Calculated properties

Formula & Space group & System & Method & Remark & Result \\
\hline
YScPt(10$\bar{1}$0) surface & P$\bar{6}$2m, hexagonal & 18.3 Å slab & PBEsol & - & near-Fermi-level density of states (DOS, window half-width ≈ 0.2 eV) 1.142 states/eV per atom \\
Fe$_3$Al$_2$(100) surface & Fdd2, orthorhombic & 8.6 Å slab & HISS & doubtful: the cells may differ in a second way, such as a distortion that only some of them made, so their differences needn't come from the stated change & vacuum work function 4.71 eV \\
SrCu3Ge2 & P63/mmc & neutral Sr interstitial, 36-atom cell, from the pure elements & PBEsol & - & E$_f$ 2.25 eV \\
SNAS (Sr$_3$Al$_3$Si$_2$NbO$_{14}$) & - & - & HSE06+BSE & - & E$_b$^exc of the direct-exciton ground state 1.760 eV; photon energy of the first optically allowed exciton resonance 3.947 eV; reflectivity at 589 nm 9.115 %; refractive index at a wavelength of 589 nm 1.865 \\